Calculated properties

| Formula | System | Theory | d_Al-O (mean, added atom–substrate bonds) [angstrom] |
|---|---|---|---|
| Al-terminated CsCl-type NiAl(100) with 7.6 O atoms per nm², deposited at random and annealed | mean of 2 samples, 131 Å² surface cell | r2SCAN | 1.83 |